DFT results

| Crystal | Symmetry | Case | Functional | Remark | ΔEf [eV] |
|---|---|---|---|---|---|
| tetragonal BaPtIrGe2 | I-4m2, tetragonal | neutral Ir_{i} defect, 25-atom cell, chemical potentials of the pure elements | N12 | doubtful: it includes the strain energy of another functional's geometry | 1.70 |